DFT results

Compound	Case	Functional	Remark	CTL (+6/+5) referenced to the VBM of single-layer MoS2 [eV]	CTL (+5/+4) referenced to the VBM of single-layer MoS2 [eV]
O vacancy with 2 N in place of 2 O beside it near the interface of amorphous HfO2 on monolayer MoS2	at a depth of 1.1 Å in amorphous HfO2 from interface 1	HSE06+D3(BJ)	one site in one model; a metastable level; involves a charge at which two N have bonded as N2 or its anion; the defect moves or rebonds away from this site; includes a wider rearrangement of the stack; this method missed its lab check	1.66	1.44